Simulation summary

tetragonal Zr$_2$Al$_3$(110) surface [P4/m], 4.7 Å film | r2SCAN meta-GGA | average nearest-neighbor distance: 2.763 Å | film thickness t from the outermost nuclear positions: 3.314 Å | shortest interatomic contact: 2.716 Å
TiNbRu2 [P4/mmm], (110) surface, 8.6 Å film | r2SCAN meta-GGA | average nearest-neighbor distance: 2.599 Å | film thickness t from the outermost nuclear positions: 6.887 Å | shortest interatomic contact: 2.492 Å